DFT results

ordered Sn$_{0.1}$Si$_{0.9}$ (I$\bar{4}$, tetragonal) was studied in PBEsol (remark: doubtful), where its low-frequency dielectric constant equals 14.4.
Within r²SCAN, RePt8 (I4/mmm) is found to have an atomic volume of 15.2 Å³ per atom.
BaGa$_{2}$Si$_{2}$ (P$\bar{3}$m1, trigonal) was studied in PET-OMat-S (machine-learned potential), where its frequency of the lowest Γ-point optical mode (negative values denote imaginary frequencies) equals 27.20 1/cm.
Within PET-MAD-S 1.6 (machine-learned potential), Cu$_{2}$Na (Fd$\bar{3}$m, cubic) (remark: without LO-TO splitting) is found to have a highest Γ-point phonon frequency of 236 1/cm.
In4P3Bi (Amm2) (on the lattice of In4As3Bi) was studied in r²SCAN+D3(BJ)+SOC, where its computed electronic band gap equals 0.00 eV.
Within r²SCAN+D3(BJ)-ATM, NaAg3Br3I (Cm) is found to have an average high-frequency dielectric constant of 3.577 and an isotropically averaged refractive index n(λ → ∞) of 1.891.
Within r²SCAN+rVV10, S$_{6}$TaZr$_{2}$ (P$\bar{3}$m1, trigonal) is found to have an atomic volume of 21.6 Å³ per atom.
AgCu (R$\bar{3}$m, rhombohedral) (lattice fixed to that of PtCu) was studied in r²SCAN, where its room-temperature resistivity equals 2.1 μΩ·cm.